First-principles data

formula  system  theory  remark  reaction energy (each species adsorbed separately) [eV]
reaction HCOOH* → HCO* + OH* on Rh(111) precovered with 2.5 Me-amd per nm²  1.57 nm² cell, Me-amd: N,N'-dimethylacetamidinate  optB88-vdW//rev-vdW-DF2  not checked against measurements  -0.02